Computed values

crystal  symmetry  functional  average volume per atom [Å³/atom]
CaV2Ga4  I4/mmm  AM05  15.9